Simulation summary

trigonal Zr$_3$C$_2$ [P$\bar{3}$m1, No. 164], (11$\bar{2}$0) biaxial strain, ε = -0.75% | r2SCAN | strain normal to the (11-20) plane: 0.391 %
hexagonal SnAuBa [P6$_3$/mmc, No. 194], (11$\bar{2}$0) biaxial strain, ε = +1.5% | r2SCAN | strain normal to the (11-20) plane: -1.672 %